Calculated properties

Task: estimate the the study of doping limits (r2SCAN, against HSE06's band edges) result for ordered Ga0.5Al0.5N (space group Pna2_1).
Answer: n-type dopability limit below the conduction-band minimum (CBM) -0.43 eV, p-type pinning energy relative to the VBM 0.27 eV and max(n-type doping limit below CBM, p-type doping limit above VBM) 0.27 eV